Simulation summary

## C1 Hf1 Nb1 S1 [P-6m2]
PBEsol results
length of lattice vector a: 3.316 Å
unit-cell edge length c: 11.66 Å
calculated density: 9.438 g/cm³
average nearest-neighbor distance: 2.325 Å
min. internuclear distance: 2.229 Å